When tetrakis(tert-butoxo)hafnium adsorbed on NH/TiN(111) (1 ML, adsorbed at the next-layer N sites) (slab cell with a surface area of 1.47 nm²) is calculated with r²SCAN+rVV10, the smallest adsorbate–substrate H–H separation is 2.01 Å and the net Bader charge of the adsorbed molecule is -0.01 e.
When the reaction Mo(PhEt)2 → Mo(PhEt)* + PhEt (Mo(PhEt)2 = bis(ethylbenzene)molybdenum) on α-cristobalite SiO2(101) with 4.9 Si-H per nm² (1.63 nm² cell, gas at 10 Pa) is calculated with transition-state theory on ωB97M-V//r²SCAN+rVV10 (remark: r2SCAN+rVV10 missed its lab check on sticking probabilities; a lower path may exist; from a constrained structure, not a true saddle; with estimated vibrations), the log10 of the net rate per site in s⁻¹ at 150 °C, ignoring competing reactions is -21.4, the log10 of the net rate per site in s⁻¹ at 250 °C, ignoring competing reactions is -17.4, the log10 of the net rate per site in s⁻¹ at 350 °C, ignoring competing reactions is -14.6 and the log10 of the net rate per site in s⁻¹ at 450 °C, ignoring competing reactions is -12.6.
When the reaction O-H* + MoCl5 → O-MoCl4* + HCl at a full inhibitor layer of butanethiol (bound by BuSH + OH* → C4H9S* + H2O; 5.8 per nm²) on La2O3(0001) (hexagonal, hydroxylated, 10.0 OH/nm²) (slab cell with a surface area of 1.20 nm²) is calculated with rev-vdW-DF2//r²SCAN+rVV10 (remark: not checked against measurements; from a constrained structure, not a true saddle; the slab has a lower form; the surface has many forms, and lower ones may exist), the transition-state level, with the zero of energy at the separated reactants is 4.25 eV, the transition-state energy relative to the adsorbed state is 4.71 eV and the ΔETS, inhibited minus uninhibited surface, each at its best site is 7.54 eV.
We ran r²SCAN+rVV10 on the reaction Hf(NMe2)4 → HfC8H24N4(H)* (in which the surface's O-H bond parts, with what it took from the surface in brackets; Hf(NMe2)4 = tetrakis(dimethylamido)hafnium) at a full inhibitor layer of butanoic acid (bound by nPrCOOH + OH* → C4H7O2* + H2O; 5.0 per nm²), less one molecule per cell, on amorphous HfO2 with 6.7×10¹⁴ OH/cm² (slab cell with a surface area of 1.19 nm²) (remark: one patch of a glass that a learned potential made) and found that its qB(reacting O, TS) from Bader charge analysis is -1.33 e, its qB(reacting H, TS) from Bader charge analysis is 0.56 e and its qB(reacting N, TS) from Bader charge analysis is -1.18 e.
We ran optB88-vdW//r²SCAN+rVV10 on the reaction MoO2Cl2 → MoO2Cl* + Cl* at a full inhibitor layer of butanethiol (bound by BuSH → C4H9S* + ½ H2; 6.1 per nm²) on bare W(110) (1.48 nm² cell) (remark: not checked against measurements; the inhibitors move aside, over an unknown barrier; the top may be a constrained point on the way into the layer) and found that its transition-state level, with the zero of energy at the separated reactants is 1.93 eV.
When the reaction O-H* + MoO2Cl2 → O-MoO2Cl* + HCl at a full inhibitor layer of acetylacetone (enol) (bound by Hacac + OH* → C5H7O2* + H2O; 2.8 per nm²), less one molecule per cell, on Co native oxide surface model: wurtzite CoO(0001), 5.7 OH/nm², all bridging (lateral cell area 1.40 nm², under 10 Pa of gas) is calculated with transition-state theory on optB88-vdW//r²SCAN+rVV10 (remark: not checked against measurements; other bonds change too; this method nearly closes the oxide's gap; with estimated vibrations), the Arrhenius desorption energy E_des of the gaseous product, T = 400 °C is 0.50 eV and the decadic logarithm of the rate constant for release of the gaseous product from the surface in s⁻¹ at 400 °C is 12.5.
When the reaction Si(OH)(OtBu)3 → Si(OH)(OtBu)2* + OtBu* (Si(OH)(OtBu)3 = tris(tert-butoxy)(hydroxy)silane) at a full inhibitor layer of (dimethylamino)trimethylsilane (bound by SiMe3(NMe2) → SiC5H14N* + ½ H2; 2.0 per nm²) on bare Mo(110) (1.54 nm² cell) is calculated with optB88-vdW//r²SCAN+rVV10 (remark: not checked against measurements; a product has no bond to the surface, and might desorb; other bonds change too; the inhibitors move aside, over an unknown barrier), the reaction energy to the adsorbed products, relative to the separated reactants is 1.75 eV.
When HfCl4 adsorbed on a full inhibitor layer of p-toluidine (bound by toluidine → C7H8N* + ½ H2; 1.9 per nm²), less one molecule per cell, on bare Ru(0001) surface (slab cell with a surface area of 1.57 nm²) is calculated with transition-state theory on rev-vdW-DF2//r²SCAN+rVV10 (remark: not checked against measurements; with estimated vibrations), the molecular desorption activation energy from the local Arrhenius slope at 250 °C is 2.57 eV, the log10 of the molecular desorption rate constant in s⁻¹ at 150 °C is -13.0, the log10 of the molecular desorption rate constant in s⁻¹ at 250 °C is -7.1 and the log10 of the molecular desorption rate constant in s⁻¹ at 350 °C is -3.2.
We ran r²SCAN+rVV10 on H2 adsorbed on amorphous MoO3 with 4.1 OH per nm² (a model of molybdenum's native oxide), carrying the product of O-H* + MoO2(acac)2 → O-MoO2(acac)* + Hacac (slab cell with a surface area of 1.46 nm²) (remark: one patch of a glass that a learned potential made; the precursor's own reaction is doubtful) and found that its change in the surface-normal dipole moment per cell on adsorption, positive if its positive end is on the vacuum side is 0.00 e Å, its zero-point vibrational energy correction to E_ads is 0.04 eV and its harmonic adsorption entropy at 250 °C and 1 bar is -63 J/(mol K).
When the reaction O-H* + Ru(dmbd)(CO)3 → O-Ru(CO)3(dmbd·H)* (Ru(dmbd)(CO)3 = tricarbonyl(2,3-dimethylbutadiene)ruthenium) on hydroxylated rutile SnO2(110) surface, terminal OH density 4.7 nm⁻² and bridging OH density 4.7 nm⁻² (lateral cell area 1.29 nm², under 10 Pa of gas) is calculated with transition-state theory on HSE06-D3(BJ)//r²SCAN+rVV10 (remark: r2SCAN+rVV10 missed its lab check on sticking probabilities; other bonds change too; sensitive to the slab's thickness; the saddle may be that of another motion; with estimated vibrations), the Arrhenius activation energy Ea with the adsorbed state as initial state, T = 250 °C is 1.24 eV, the log k (base 10, k in s⁻¹) for the surface reaction from the adsorbed state at 250 °C is -0.1, the decadic logarithm of the reverse reaction rate constant, k in s⁻¹, at 250 °C is 4.5 and the log10 of the site-normalised forward rate (s⁻¹) at 250 °C, reverse step neglected is -7.8.
When bis(1-dimethylamino-2-propoxo)copper adsorbed on amorphous Si3N4 with 4.3 NH2 and 4.3 NH per nm² (2.33 nm² cell) is calculated with transition-state theory on HSE06-D3(BJ)//r²SCAN+rVV10 (remark: not checked against measurements; one patch of a glass that a learned potential made; the slab has a lower form), the molecular desorption activation energy from the local Arrhenius slope at 250 °C is 1.36 eV, the log10 of the molecular desorption rate constant in s⁻¹ at 150 °C is 2.4, the log10 of the molecular desorption rate constant in s⁻¹ at 250 °C is 5.5, the log10 of the molecular desorption rate constant in s⁻¹ at 350 °C is 7.6 and the log10 of the molecular desorption rate constant in s⁻¹ at 450 °C is 9.1.
We ran rev-vdW-DF2//r²SCAN+rVV10 on the reaction MoOCl4 → MoOCl3* + Cl* on distorted cubic TaN(100), bare (slab cell with a surface area of 1.54 nm²) (remark: r2SCAN+rVV10 missed its lab check on barriers; a structure isn't fully relaxed; its electronic state is in doubt; other bonds change too; the ideal slab's distortion is peculiar to this cell) and found that its transition-state level, with the zero of energy at the separated reactants is -6.31 eV and its largest barrier from a minimum on the path itself is 0.48 eV.